DFT results

## (11-20) Ag4 Al3 surface (space group R3m), 5.8 Å film
HSE06 results
remark: doubtful: it includes the strain energy of another functional's geometry
γ_surf: 0.90 J/m^2

## stannite Cu₂CdSiTe₄ (space group I-42m), Ag_Cu, 1 in 8
AM05 results
computed max. energy gap near E_F: 0.339 eV
computed energy separation between the highest filled and lowest empty states: 0.339 eV

## (110) Au1 Sb1 Sr2 surface (space group Fm-3m), 13.7 Å film
HSE06 results
γ_surf: 0.53 J/m^2

## K2FeGeTe4 (space group I-42m), Ag substituting for Fe, 1 in 4
HSE06 results
remark: doubtful
computed max. energy gap near E_F: 0.889 eV
computed energy separation between the highest filled and lowest empty states: 0.889 eV

## Ba2 Bi2 Sn1 (space group P4/mbm)
PBEsol results
ΔE_f: -0.74 eV per atom

## As1 Ti2, film with its surfaces parallel to the (001) planes, about 14 Å thick, with V for the outermost Ti
TM results
E_vac − E_F: 3.56 eV

## (100) ordered NiGe₀.₂₅Si₀.₇₅ surface (space group Pmn2₁), 8.3 Å film
HISS results
computed E_gap: 0.00 eV

## HfTi3Pt18In2 (space group I4mm)
PET-OMAD-S (machine-learned potential) results
volume per atom: 15.3 Å³/atom

## D022 NbAl₃ (space group I4/mmm), Sb_Al (site 1 of 2), 1 in 27
PET-OMAD-S (machine-learned potential) results
ΔE_sub: 1.55 eV

## Ag1 Au3 Ca2 Ge2 S8 (space group P2)
r2SCAN+rVV10 results
remark: doubtful: it includes the strain energy of another functional's geometry
ΔE_f: -0.80 eV per atom

## Co1 Fe1 Mn2 (space group I4/mmm), Zn_Mn, 1 in 16
PBEsol results
remark: doubtful
unit cell dimension a: 3.476 Å
unit-cell edge length c: 6.949 Å
average distance from the dopant site to its 12 nearest neighbors: 2.497 Å
change in cell volume per atom: 2.748 %

## LiLuTe2 (space group R-3m), (11-20) surface, 10.5 Å film
HSE06 results
average nearest-neighbor distance ⟨d_NN⟩: 2.877 Å
separation of the film's two opposite outermost atomic planes: 8.914 Å
shortest interatomic distance: 2.796 Å

## Ge2 Nb2 Ti1 (space group P4/mbm), V_Ti[0], 30-atom cell
PBEsol results
density of states N(E) averaged over approximately E_F ± 0.4 eV: 0.475 states/eV per atom

## Ni1 Pt4 Si3 Sr2 (space group P-4m2), Sn_Si (5-fold site), 1 in 12
r2SCAN results
unit cell dimension a: 4.341 Å
unit-cell edge length c: 9.836 Å
average distance from the dopant site to its 5 nearest neighbors: 2.760 Å
change in cell volume per atom: 2.190 %

## Cd3 Ga2 Ge1 O8 (space group Cm), V_O[0] (site 2 of 8), 28-atom cell, from the pure elements
HSE06 results
remark: doubtful: it includes the strain energy of another functional's geometry
defect formation enthalpy ΔH_f: 3.06 eV

## ordered BeZn₂Se₀.₅Te₂.₅ (space group Cm), Li_Zn (site 4 of 4), 1 in 12
r2SCAN+rVV10+SOC results
computed max. energy gap near E_F: 1.579 eV
computed energy separation between the highest filled and lowest empty states: 0.000 eV

## CoNi (space group R-3m), (0001) surface, 8.0 Å film
r2SCAN+rVV10 results
remark: doubtful: it includes the strain energy of another functional's geometry
γ_surf: 2.41 J/m^2

## w-BN (space group P63mc), Cu substituting for B, 1 in 24
r2SCAN results
unit cell dimension a: 2.574 Å
unit-cell edge length c: 4.237 Å
average distance from the dopant site to its 4 nearest neighbors: 1.821 Å
change in cell volume per atom: 3.131 %

## MgPb2S2Se (space group P3m1), (11-20) surface, 8.1 Å film
PBEsol results
VBM depth below vacuum: 4.97 eV

## MnPdS2 (space group R-3m), (10-10) surface, 4.5 Å film
PBEsol+DMFT results
maximum long-time d-shell magnetic moment in the paramagnetic phase: 3.087 μB
maximum equal-time d-shell moment: 3.337 μB

## HgGa4P4Se (space group Cm), As substituting for P (site 1 of 4), 1 in 12
r2SCAN results
ΔE_sub: 0.09 eV

## ordered InTa₀.₅Nb₀.₅O₄ (space group P2)
r2SCAN results
speed of sound (shear waves, polycrystal): 3.174 km/s
Debye temperature from elastic wave velocities: 460.8 K

## Mo3 Se8 Ta1 (space group Pm), nanosheet, 2 layers
rVV10 results
cleavage energy: 0.51 J/m^2

## ordered In₀.₅Ga₀.₁₂₅Al₀.₃₇₅N (space group Pm), Cd_In (site 2 of 4), 1 in 8
LDA results
computed max. energy gap near E_F: 0.975 eV
computed energy separation between the highest filled and lowest empty states: 0.000 eV

## (110) Ag2 Cd1 Ge1 Se2 Te2 surface (space group Fmm2), 9.2 Å film
r2SCAN results
VBM depth below vacuum: 5.36 eV

## Be1 Cd3 S2 Te2 (space group R3m)
HSE06 results
computed E_g^dir: 0.993 eV

## Pt5 Rh7 (space group C2/m), Au_Rh (next to 5 Pt and 7 Rh), 1 in 21
WC results
remark: doubtful: it includes the strain energy of another functional's geometry
ΔE_sub: 0.71 eV

## HgGa4Sb4Te (space group R3m)
r2SCAN+SOC results
remark: doubtful: it includes the strain energy of another functional's geometry
ΔE_f: -0.22 eV per atom

## AgCu3Al6 (space group P3m1), Hg substituting for Al (site 2 of 6), 1 in 18
r2SCAN results
ΔE_sub: 0.44 eV

## Ga1 Rh2 Si1 Y1 (space group P4/nmm), Hf_Y, 1 in 8
optB86b-vdW results
density of states N(E) averaged over approximately E_F ± 0.4 eV: 0.472 states/eV per atom

## Bi2 Ni1 O8 Pt1 (space group P2/m), Sb_Bi, 1 in 4
PBEsol+DMFT results
maximum long-time d-shell magnetic moment in the paramagnetic phase: 1.784 μB
maximum equal-time d-shell moment: 1.852 μB

## ZnP2 (space group Pna21)
r2SCAN+D3(BJ) results
ΔE_f: -0.31 eV per atom
observed: ZnP2 (phase not stated): formation enthalpy = -24.3 kcal/mol, or -0.351 eV/atom (298 K)